Calculated properties

formula  case  method  remark  ΔE_seg^s, bulk Ru substitutional site → Ru fracture surface (negative if segregation is favored) [eV]
P at the coincidence-site interface formed by Ru(0001) and WC-structure TaN(0001) with N termination  one solute atom per 1.01 nm², matched at 16:13 surface cells, rotated by 13.9°, TaN strained by 2.2% and 2.2%  r2SCAN  not checked against measurements; an idealized interface, with no sites tried inside the TaN; the fracture surfaces are metastable  -2.61
Mn at the coincidence-site interface formed by Ru(0001) and wurtzite-type AlN(0001̄) with N termination  one solute atom per 0.76 nm², matched at 4:3 surface cells, rotated by 30°, AlN strained by 0.5% and 0.5%  r2SCAN  not checked against measurements; an idealized interface, with no sites tried inside the AlN  -0.70